Computed values

DFT (r2SCAN) gives a (001)-oriented surface of orthorhombic TiCuB in Cmcm, No. 63 (6.0 Å thick layer) an E_vac − EF of 4.1 eV.

DFT (PBEsol) gives the (010) surface of FeCo3Ge in Cmcm (14.1 Å film) an E_vac − EF of 4.5 eV.

DFT (PBEsol) gives a (001)-oriented surface of orthorhombic LuNiAl2 in Cmcm, No. 63 (16.9 Å thick layer) an E_vac − EF of 4.0 eV.

DFT (LDA) predicts that a (100)-oriented surface of orthorhombic CrB in Cmcm, No. 63 (8.7 Å thick layer) has an E_vac − EF of 4.6 eV. Experiment gives CrB (Cmcm) a work function of 3.03 eV (298 K).